Computed values

r²SCAN run on InGaZnO₄ in the amorphous phase, O atom (neighbours In at 2.08 Å (which has 5 O), In at 2.17 Å (5 O), In at 2.19 Å (5 O), Zn at 2.25 Å (5 O); 2.54 Å from the defect) at an O vacancy (charge +1; the missing O was bonded to 3 In and 1 Ga; nearest metals In at 2.1 Å, In at 2.3 Å, Ga at 2.3 Å, In at 2.5 Å and Ga at 3.4 Å) (remark: not checked against measurements; a learned potential made the glass; it may ionize in a larger cell; this form is never the stable one in HSE06) finished: ¹⁷O Fermi contact term = -70.3 MHz, smallest-magnitude principal value of the ¹⁷O hyperfine tensor = -65.3 MHz, principal value of A(¹⁷O) with the second-largest magnitude = -66.4 MHz, principal ¹⁷O HFCC (largest in magnitude) = -79.3 MHz